Computed values

Within PBEsol on r2SCAN+rVV10 geometries, a free-standing (011) film of 4 cation layers cut from polar orthorhombic (Pca21) ZrO2 (polar axis c, bare, faces named by its polarization as cut) (remark: not checked against measurements; the film left that phase as it relaxed, and what it became depends on the search) is found to have a surface excess energy per unit area relative to the parent crystal, averaged over both sides of 1.080 J m⁻², a total energy relative to the bulk m-phase (P21/c) of 689.6 meV per cation and a vacuum-level shift on going from the negatively to the positively polarised face of 0.00 eV.
a freestanding (111)-oriented Hf0.5Zr0.5O2 thin film 5 cation layers thick, cut from the ferroelectric orthorhombic Pca2_1 phase (c as the polar axis, Hf layers alternating with Zr layers, each surface carrying 2 adsorbed H2O per 45 Å²) was studied in r2SCAN+rVV10 (remark: not checked against measurements; includes the effect of the field from its faces' net charge), where its slab energy in excess of the bulk crystal and free H2O at 0 K, divided by the total area of both surfaces equals 0.586 J m⁻² and its E_form from bulk monoclinic P21/c and free molecular H2O at 0 K equals 204.6 meV per cation.